DFT results

According to harmonic transition-state theory on rev-vdW-DF2, the reaction CH3CH2OH* → CH2CH2OH* + H* on Ru(0001) precovered with 1.3 DMPD per nm² (1.59 nm² cell, dmpd: 2,4-dimethylpentadienyl) (remark: this method missed its lab check on clean surfaces' barriers) has a log10 of the forward rate constant in s⁻¹ (200 °C) of 6.5, a log10 of the forward rate constant in s⁻¹ (300 °C) of 7.5, a log10 of the forward rate constant in s⁻¹ (400 °C) of 8.2 and a log10 of the backward rate constant in s⁻¹ (300 °C, per site at unit coverages) of 6.0.
At the harmonic transition-state theory on r2SCAN+rVV10//rev-vdW-DF2 level, the reaction Ti(CH3)2Cp2* → Ti(CH3)Cp2* + CH3* on Si-terminated C54-TiSi2(111) precovered with 3.9 N(CH3)2 per nm² (surface cell area 1.82 nm²) (remark: the same calculation in rev-vdW-DF2 missed its lab check on clean surfaces' barriers; the search may have missed a lower arrangement of the layer; may be too fast, as any rise to the separated fragments isn't counted) shows a log10 of the forward rate constant in s⁻¹ (200 °C) of 2.4, a log10 of the forward rate constant in s⁻¹ (300 °C) of 4.0, a log10 of the forward rate constant in s⁻¹ (400 °C) of 5.2 and a log10 of the reaction probability per collision from the gas (300 °C, if the layer doesn't block it) of -8.5.
At the harmonic transition-state theory on rev-vdW-DF2 level, the surface step Rh(acac)3* → Rh(acac)2* + acac* on a slab of Rh(111) carrying 5.7 preadsorbed CO per nm² (1.57 nm² cell, acac: acetylacetonate) (remark: this method missed its lab check on clean surfaces' barriers; the saddle has no imaginary mode on a rigid slab; DFT didn't follow the whole path; may be too fast, as any rise to the separated fragments isn't counted) shows a log10 of the forward rate constant in s⁻¹ (200 °C) of -1.7, a log10 of the forward rate constant in s⁻¹ (300 °C) of 0.9 and a log10 of the forward rate constant in s⁻¹ (400 °C) of 2.8.
According to harmonic transition-state theory on RPBE//rev-vdW-DF2, the reaction AlCl3* → AlCl2* + Cl* on Al/Ni-terminated NiAl(110) precovered with 3.7 (Cp) per nm² (1.64 nm² cell) (remark: an adsorbed state may be short-lived; the saddle has no imaginary mode on a rigid slab; may be too fast, as any rise to the separated fragments isn't counted) has a log10 of the forward rate constant in s⁻¹ (200 °C) of -9.7, a log10 of the forward rate constant in s⁻¹ (300 °C) of -6.0 and a log10 of the forward rate constant in s⁻¹ (400 °C) of -3.3.
At the harmonic transition-state theory on optB88-vdW//rev-vdW-DF2 level, the reaction CH3C(O)CHCCH2* → CH2CCHC(CH2)O* + H* on Al/Ru-terminated RuAl(110) (remark: the same calculation in rev-vdW-DF2 missed its lab check on barriers) shows a log10 of the forward rate constant in s⁻¹ (200 °C) of 7.3, a log10 of the forward rate constant in s⁻¹ (300 °C) of 8.2, a log10 of the forward rate constant in s⁻¹ (400 °C) of 8.8, a log10 of the backward rate constant in s⁻¹ (300 °C, per site at unit coverages) of 7.6 and a log10 of the reaction probability per collision from the gas (300 °C) of 0.0.
At the harmonic transition-state theory on rev-vdW-DF2 level, the reaction H2* → 2 H* on Al/Cu-terminated η2-CuAl(001) (axes b < c < a) (remark: this method missed its lab check on barriers) shows a log10 of the forward rate constant in s⁻¹ (200 °C) of 6.2, a log10 of the forward rate constant in s⁻¹ (300 °C) of 6.9, a log10 of the forward rate constant in s⁻¹ (400 °C) of 7.3, a log10 of the backward rate constant in s⁻¹ (300 °C, per site at unit coverages) of 6.1 and a log10 of the reaction probability per collision from the gas (300 °C) of -5.1.
At the harmonic transition-state theory on optB88-vdW//rev-vdW-DF2 level, the reaction AlH3(N(CH3)3)* → AlH2(N(CH3)3)* + H* on Al-terminated θ-CuAl2(001) precovered with 21.9 Cu per nm² (1.46 nm² cell) (remark: the same calculation in rev-vdW-DF2 missed its lab check on clean surfaces' barriers; the surface itself rearranges; the layer rearranges into a lower form than its reference; an adsorbed state may be short-lived; it may split as it lands; the layer has a lower arrangement that the search missed; counts from the reactant's rearranged layer; the layer is metastable; may be too fast, as any rise to the separated fragments isn't counted) shows a log10 of the forward rate constant in s⁻¹ (200 °C) of 12.3, a log10 of the forward rate constant in s⁻¹ (300 °C) of 12.4 and a log10 of the forward rate constant in s⁻¹ (400 °C) of 12.5.
According to harmonic transition-state theory on optB88-vdW//rev-vdW-DF2, H elimination from SiH3OC(CH3)(CHC(CH3)(O))* on Ni/Si-terminated NiSi(010), lattice axes ordered b < a < c, yielding SiH2OC(CH3)(CHC(CH3)(O))* + H* (remark: the same calculation in rev-vdW-DF2 missed its lab check on barriers; a lower, chelated state may have been missed; the barrier may be too low, as DFT didn't follow the whole path) has a log10 of the forward rate constant in s⁻¹ (200 °C) of 11.9, a log10 of the forward rate constant in s⁻¹ (300 °C) of 12.2 and a log10 of the forward rate constant in s⁻¹ (400 °C) of 12.3.
According to harmonic transition-state theory on RPBE//rev-vdW-DF2, the dissociation step *Ir(CH2CH)(C2H4) → *Ir(CH2CH) + *C2H4 on the (100) facet of Ir (remark: the saddle is mainly another motion than the bond's breaking) has a log10 of the forward rate constant in s⁻¹ (200 °C) of 2.2, a log10 of the forward rate constant in s⁻¹ (300 °C) of 3.9, a log10 of the forward rate constant in s⁻¹ (400 °C) of 5.1 and a log10 of the backward rate constant in s⁻¹ (300 °C, per site at unit coverages) of 7.4.
According to harmonic transition-state theory on r2SCAN+rVV10//rev-vdW-DF2, the reaction Sc(N(CH3)2)2* → Sc(CH3NCH2)(N(CH3)2)* + H* on Sc/Si-terminated ScSi(010) (axes c < a < b) (remark: the same calculation in rev-vdW-DF2 missed its lab check on barriers; the barrier may be too low, as DFT didn't follow the whole path) has a log10 of the forward rate constant in s⁻¹ (200 °C) of 7.3, a log10 of the forward rate constant in s⁻¹ (300 °C) of 8.3, a log10 of the forward rate constant in s⁻¹ (400 °C) of 9.0 and a log10 of the backward rate constant in s⁻¹ (300 °C, per site at unit coverages) of 2.1.
According to harmonic transition-state theory on RPBE//rev-vdW-DF2, SiH3CH3* ⟶ CH3* + SiH3* on Co/Si-terminated CoSi(100) with an iPr-amd areal density of 1.3 per nm² (1.56 nm² cell, iPr-amd: N,N'-diisopropylacetamidinate) (remark: it may split as it lands; the barrier may be too high, as the path starts above the reactants' lowest state) has a log10 of the forward rate constant in s⁻¹ (200 °C) of -0.3, a log10 of the forward rate constant in s⁻¹ (300 °C) of 1.9 and a log10 of the forward rate constant in s⁻¹ (400 °C) of 3.4.
According to harmonic transition-state theory on rev-vdW-DF2, SiH2I2* → SiHI2* + H* on I-precovered, Si-terminated tetragonal WSi2(112) (5.6 I/nm²) (surface cell area 1.24 nm²) (remark: this method missed its lab check on clean surfaces' barriers; the surface itself rearranges; the layer has a lower arrangement that the search missed; the barrier may be too high, as the path starts above the reactants' lowest state; the layer rearranges into a higher form than its reference, and a lower one may exist; may include a further rebuilding of the surface; a lower path, on which other bonds change too, may exist) has a log10 of the forward rate constant in s⁻¹ (200 °C) of -11.3, a log10 of the forward rate constant in s⁻¹ (300 °C) of -7.1 and a log10 of the forward rate constant in s⁻¹ (400 °C) of -4.2.
According to harmonic transition-state theory on RPBE//rev-vdW-DF2, the reaction Si(CH3)3(OH)* → Si(CH3)2(OH)* + CH3* on W(110) has a log10 of the forward rate constant in s⁻¹ (200 °C) of -0.6, a log10 of the forward rate constant in s⁻¹ (300 °C) of 1.6, a log10 of the forward rate constant in s⁻¹ (400 °C) of 3.1, a log10 of the backward rate constant in s⁻¹ (300 °C, per site at unit coverages) of -1.9 and a log10 of the reaction probability per collision from the gas (300 °C) of -14.3.
At the harmonic transition-state theory on optB88-vdW//rev-vdW-DF2 level, the reaction ScCp3* → Sc(cyclo[CCHCHCHCH])Cp2* + H* on Al/Sc-terminated Al3Sc(111) precovered with 15.3 Al per nm² (surface cell area 2.03 nm²) (remark: the same calculation in rev-vdW-DF2 missed its lab check on clean surfaces' barriers; the surface itself rearranges; the barrier may be too high, as the path starts above the reactants' lowest state; a lower path, on which other bonds change too, may exist; the barrier may be too low, as DFT didn't follow the whole path; may be too fast, as any rise to the separated fragments isn't counted) shows a log10 of the forward rate constant in s⁻¹ (200 °C) of 3.2, a log10 of the forward rate constant in s⁻¹ (300 °C) of 4.8 and a log10 of the forward rate constant in s⁻¹ (400 °C) of 6.0.
According to harmonic transition-state theory on RPBE//rev-vdW-DF2, *Mo(NH2)(PF3)4 → *Mo(PF3)4 + *NH2 on β-Mo2N(001) (Mo/N-terminated) (remark: only an estimate, as no saddle converged) has a log10 of the forward rate constant in s⁻¹ (200 °C) of 0.7, a log10 of the forward rate constant in s⁻¹ (300 °C) of 3.0, a log10 of the forward rate constant in s⁻¹ (400 °C) of 4.6 and a log10 of the backward rate constant in s⁻¹ (300 °C, per site at unit coverages) of -2.7.
According to harmonic transition-state theory on optB88-vdW//rev-vdW-DF2, the reaction MoCl4* → MoCl3* + Cl* on Mo(321) precovered with 5.4 Si per nm² (1.11 nm² cell) (remark: the same calculation in rev-vdW-DF2 missed its lab check on clean surfaces' barriers; it may split as it lands; may be too fast, as any rise to the separated fragments isn't counted) has a log10 of the forward rate constant in s⁻¹ (200 °C) of 12.4, a log10 of the forward rate constant in s⁻¹ (300 °C) of 12.4 and a log10 of the forward rate constant in s⁻¹ (400 °C) of 12.5.
At the harmonic transition-state theory on optB88-vdW//rev-vdW-DF2 level, SiH2Cl2(ads) → SiHCl2(ads) + H(ads) on NbSi2(10-12) (Si termination, F precoverage 16.3 nm⁻²) (surface cell area 1.53 nm²) (remark: the same calculation in rev-vdW-DF2 missed its lab check on clean surfaces' barriers; the surface itself rearranges; the layer rearranges into a lower form than its reference; it may split as it lands; the layer has a lower arrangement that the search missed; counts from the reactant's rearranged layer; may include a further rebuilding of the surface; no saddle, and the path may rise further) shows a log10 of the forward rate constant in s⁻¹ (200 °C) of -1.2, a log10 of the forward rate constant in s⁻¹ (300 °C) of 1.3 and a log10 of the forward rate constant in s⁻¹ (400 °C) of 3.0.
According to harmonic transition-state theory on rev-vdW-DF2, the loss of one H atom from adsorbed CH3C to the Co/Si-terminated CoSi2(110) surface, leaving CH2C* and H* (remark: this method missed its lab check on barriers) has a log10 of the forward rate constant in s⁻¹ (200 °C) of 2.9, a log10 of the forward rate constant in s⁻¹ (300 °C) of 4.5, a log10 of the forward rate constant in s⁻¹ (400 °C) of 5.6 and a log10 of the backward rate constant in s⁻¹ (300 °C, per site at unit coverages) of 9.5.
According to harmonic transition-state theory on rev-vdW-DF2, CCHCHCHO(ads) → CCHCHCO(ads) + H(ads) on the Pt(111) surface (remark: this method missed its lab check on barriers) has a log10 of the forward rate constant in s⁻¹ (200 °C) of 9.7, a log10 of the forward rate constant in s⁻¹ (300 °C) of 10.3, a log10 of the forward rate constant in s⁻¹ (400 °C) of 10.8 and a log10 of the backward rate constant in s⁻¹ (300 °C, per site at unit coverages) of 4.4.
According to harmonic transition-state theory on optB88-vdW//rev-vdW-DF2, the reaction HfCp2Cl* → HfCpCl* + (Cp)* on Si-terminated HfSi(210) (axes b < c < a) (remark: the same calculation in rev-vdW-DF2 missed its lab check on barriers) has a log10 of the forward rate constant in s⁻¹ (200 °C) of 9.5, a log10 of the forward rate constant in s⁻¹ (300 °C) of 10.1, a log10 of the forward rate constant in s⁻¹ (400 °C) of 10.5 and a log10 of the backward rate constant in s⁻¹ (300 °C, per site at unit coverages) of 6.1.